Calculated properties

Q: What does HSE06-D3(BJ)//r2SCAN+rVV10 give for the ligand transfer O* + NbCl5 → O-NbCl4* + Cl*, which hands Cl to a top Ga atom (originally bonded to 3 O) on clean β-Ga2O3(010) surface (1.37 nm² cell) (remark: not checked against measurements; a barrierless path may exist; a higher saddle may lie on the way; the surface is metastable, as it has a lower form)?
A: The reaction barrier with respect to the adsorbed reactant is 0.01 eV and the energy of the transition state relative to the isolated reactants is -3.74 eV.